First-principles data

formula, symmetry, case, experiment, theory, result
Li2HgBr4, #121, -, -, DFT-LDA, "ε∞ (isotropic average) 3.604; n_avg (long-wavelength limit, mean over directions) 1.898; birefringence Δn (ne − no) 0.026"
SrHfO3, R-3, +2% biaxial strain in the (0001) plane, "unstrained SrHfO3 (cubic perovskite, Pm-3m): band gap = 6.1 eV", TPSSh, calculated VBM–CBM gap 5.5 eV
Ge11C5, #156, -, -, BLYP, density of electronic states g(E) within roughly 0.4 eV on either side of the Fermi level 0.149 states/eV per atom
pentalithium gallate, #10, -, -, MS-PBEl, calculated VBM–CBM gap 4.2 eV